Calculated properties

DFT-r2SCAN predicts that the (N_P + O_P) complex in 3C-gallium phosphide (charge 0, Cs symmetry, local vibrational mode: the highest of 5) has a kinetic energy distribution (KED) fraction for the N atom in the defect of 0.92, a mode KE fraction on one Ga (2.03 Å from defect N) of 0.03 and a tilt of the defect N atom's oscillation direction away from ⟨111⟩ of 17 deg.